r²SCAN gives $\mathrm{V_{As}}^{0}$ (next to 1 Al and 3 In) in In$_{6}$Al$_{2}$P$_{5}$As$_{3}$ (space group P1) (vs. pure elements, 32 atoms/cell) a ΔE$_{f}$ of 3.2 eV.
GGA-PBEsol predicts that intermetallic Y$_{3}$RuAl$_{3}$Sn$_{2}$ (space group P-62m) has an elastic constant C$_{33}$ of 165.8 GPa, an elastic constant C$_{44}$ of 81.71 GPa, a Poisson's ratio (Voigt–Reuss–Hill average) of 0.230, a polycrystalline longitudinal sound velocity of 5.232 km s⁻¹, a speed of sound (shear waves, polycrystal) of 3.100 km s⁻¹ and a Debye temperature Θ$_{D}$ from the average sound velocity of 368.6 K.
TM predicts that $\mathrm{C_{i}}^{0}$ in intermetallic Ca$_{3}$Pd$_{2}$Au (space group Cmmm) (supercell of 24 atoms) has a DOS within ~0.4 eV of E$_{F}$ of 0.432 states/eV per atom.
vdW-DF2 predicts that intermetallic Zr$_{8}$Pt$_{2}$In$_{3}$Ga$_{3}$ (space group I4/mmm) (remark: doubtful: it includes the strain energy of another functional's geometry) has a heat of formation of -0.4 eV atom⁻¹.
r²SCAN gives intermetallic Mn$_{6}$Co$_{5}$Ga (space group Cmmm) a unit-cell parameter a of 4.098 Å, a unit cell dimension b of 12.31 Å, a lattice parameter c of 5.842 Å, a ρ$_{calc}$ of 7.823 g/cm3, an avg. NN distance r$_{NN}$ of 2.470 Å and a smallest interatomic separation of 2.447 Å.
GGA-PBEsol predicts that $\mathrm{V_{Ga}}^{0}$ in indium gallium aluminum antimonide InGa$_{2}$AlSb$_{4}$ (space group P-4m2) (vs. pure elements, 32 atoms/cell) has a ΔE$_{f}$ of 2.0 eV.
HSE gives Pb substituting for Pd in Pd3In (space group Pm-3m) (1 in 24) a ΔE$_{sub}$ of -0.7 eV.
HSE predicts that $\mathrm{Bi_{Y}}$ in Y$_{2}$C$_{3}$N$_{6}$ (space group R-3c) (substituted fraction x = 1/8) has a calculated largest eigenvalue gap in the neighborhood of the Fermi level of 4.445 eV and a calculated gap between the highest occupied and lowest unoccupied levels of 4.445 eV.
GGA-PBEsol predicts that $\mathrm{Zn_{Al}}$ (site 3 of 3) in silver indium aluminum selenide Ag$_{3}$InAl$_{2}$Se$_{6}$ (space group I-4) (substituted fraction x = 1/4) has a ΔE$_{sub}$ of 1.3 eV.
r2SCAN+rVV10 gives a (001) slab of tungsten titanium oxide WTiO$_{4}$ (space group P2$_{1}$) (15.2 Å thick film) a surface energy of 2.0 J m-2.
TM gives LaYMo2N6 (space group Pm) (remark: doubtful: it includes the strain energy of another functional's geometry) a mixing enthalpy with respect to P21/m YMoN$_{3}$ and P21/m LaMoN$_{3}$ of 17.30 meV/atom.
optPBE-vdW gives a (110)-oriented La$_{2}$OSe$_{2}$ surface (space group Cmc2$_{1}$) (4.0 Å thick film) a VBM depth below vacuum of 4.6 eV.
r²SCAN gives $\mathrm{V_{Hf}}^{0}$ (site 3 of 3) in Hf$_{3}$MoC$_{2}$Si$_{2}$ (space group P3m1) (vs. pure elements, 32 atoms/cell) a ΔE$_{f}$ of 4.7 eV.
rev-vdW-DF2 predicts that the zirconium molybdenum tungsten oxide ZrMoWO$_{8}$ (space group P3m1) (remark: doubtful: the cell and its end members may not have kept one structure) has a mixing enthalpy with respect to P-3m1 ZrMo$_{2}$O$_{8}$ and P-3m1 ZrW$_{2}$O$_{8}$ of 0.264 meV/atom.
rev-vdW-DF2 predicts that VRe2O8 (space group P-3m1) has a max. atomic spin moment m$_{s}$ of 1.535 μB.
r²SCAN gives Ta substituting for Ti in TiV5W2 (space group I4/mmm) (1 in 4) a ΔE$_{sub}$ of -0.1 eV.
HSE gives $\mathrm{La_{Ba}}^{0}$ in intermetallic BaLa$_{3}$Ag$_{4}$ (space group P4/mmm) (supercell of 32 atoms) a DOS within ~0.4 eV of E$_{F}$ of 0.746 states/eV per atom.
GGA-PBEsol gives a neutral Sn vacancy in BaCaSn2O6 (space group Pmn21) (40-atom cell) a total magnetic moment per cell of 4 μB and a max. atomic spin moment m$_{s}$ of 0.499 μB.
PBEsol+DMFT gives intermetallic Rh$_{2}$NiAl$_{4}$ (space group R-3m) a max. long-lived d moment (PM state) of 0.025 μB, a max. d-shell μ$_{inst}$ of 1.077 μB and a quasiparticle mass renormalization of 1.078.
GGA-PBEsol gives intermetallic Mg$_{3}$TiRh$_{4}$ (space group R-3m) an average volume per atom of 14 Å3/atom.
r2SCAN+D3(BJ) predicts that $\mathrm{Vac_{Ga}}^{0}$ in intermetallic NbV$_{2}$Ga$_{2}$ (space group C2/m) (supercell of 30 atoms) has a DOS within ~0.4 eV of E$_{F}$ of 0.684 states/eV per atom.
DFT-LDA gives intermetallic Zr$_{3}$Re$_{8}$Al (space group P3m1) (remark: doubtful: it includes the strain energy of another functional's geometry) a heat of formation of -0.3 eV atom⁻¹.
GGA-PBEsol gives $\mathrm{V_{N}}^{0}$ (site 2 of 3) in In$_{8}$N$_{3}$P$_{2}$As$_{3}$ (space group Pm) (vs. pure elements, 32 atoms/cell) a ΔE$_{f}$ of 0.2 eV.
HSE gives a (001) film of Ca2PtAs2 (about 10 Å thick (on the ordered crystal's own axes), with Bi for the outermost As) a DOS within ~0.2 eV of E$_{F}$ of 0.308 states/eV per atom.
GGA-PBEsol predicts that Ga$_{2}$Al$_{8}$P$_{4}$SbAs$_{5}$ (space group C2) has an electron band mass of 0.33 mₑ.
r²SCAN gives double perovskite Sr2AlTaO6 (space group Fm-3m) a calculated largest eigenvalue gap in the neighborhood of the Fermi level of 4.161 eV and a calculated gap between the highest occupied and lowest unoccupied levels of 4.161 eV.
DFT-LDA gives Sn$_{5}$Ge$_{3}$Te$_{4}$ (space group Cm) a DOS within ~0.4 eV of E$_{F}$ of 0.269 states/eV per atom.
r²SCAN gives $\mathrm{Co_{Au}}$ in body-centered cubic Au (doped with 1.85% cobalt) a unit-cell parameter a of 3.272 Å, an average distance from the dopant site to its 8 nearest neighbors of 2.738 Å and a volumetric strain based on volume per atom of -0.641 %.
r²SCAN predicts that $\mathrm{Zn_{Al}}$ in Zr$_{3}$AlC$_{2}$ MAX phase (space group P6$_{3}$/mmc) (substituted fraction x = 1/6) has a unit-cell parameter a of 3.337 Å, a lattice parameter c of 19.89 Å, an average distance from the dopant site to its 12 nearest neighbors of 3.189 Å and a volumetric strain based on volume per atom of -0.156 %.
PBEsol+DMFT gives a (10-10) film of FeB2 (about 10 Å thick, with Co for the outermost Fe) a max. long-lived d moment (PM state) of 0.419 μB, a max. d-shell μ$_{inst}$ of 1.699 μB and a quasiparticle mass renormalization of 1.469.
HSE gives a (0001) slab of intermetallic EuHg$_{3}$ (~8 Å thick) (remark: not the ground state; doubtful: this k-mesh is coarse for a metal) a work function φ of 3.5 eV.
PBEsol+DMFT predicts that $\mathrm{Tl_{In}}$ in strontium indium chromium oxide Sr$_{3}$InCrO$_{6}$ (space group R-3c) (substituted fraction x = 1/4) (remark: not the ground state) has a max. long-lived d moment (PM state) of 2.916 μB and a max. d-shell μ$_{inst}$ of 3.056 μB.